DFT results

When HfWPd2Si2 (No. 31) is calculated with GGA-PBEsol, the mean distance from Hf to its 15 nearest neighbours is 2.964 Å.
We ran r²SCAN on ordered Hf0.75Zr0.25IrNi (No. 8) and found that its mean distance from Hf to its 15 nearest neighbours is 3.003 Å and its mean distance from Zr to its 15 nearest neighbours is 3.007 Å.
When HfNb3Pt4Ge4 (No. 6) is calculated with r²SCAN, the mean distance from Hf to its 15 nearest neighbours is 3.045 Å and the mean distance from Nb to its 15 nearest neighbours is 3.035 Å.